When C_O with added H near the a-Al₂O₃/a-InGa₃Zn₂O₈ interface (d_int = 1.8 Å (in a-InGa₃Zn₂O₈, from interface #1)) is calculated with r²SCAN (remark: one site in one model; shallow levels aren't counted; the passivant doesn't stay bonded at the defect; includes a wider rearrangement of the stack), the stable charge state across the a-InGa₃Zn₂O₈ band gap is 7 e.